Computed values

RPBE ΔSCF on r2SCAN+rVV10 geometries gives a surface Co atom (bonded to 9 Co, and to F of the adsorbate; 0.1 Å above the adsorbate-free surface's top heavy atom; one of 6 alike) beside intact adsorbed WF6 on adsorbate-free Co(0001) (adsorption density 1.19 nm⁻²) (remark: its lab check passed, but had no case like this; partly dissociated, with a bond stretched by over 18%; about the mean of a spin-split line) a core-level Co 2p3/2 binding-energy shift (relative to the substrate's own line) of -0.16 eV.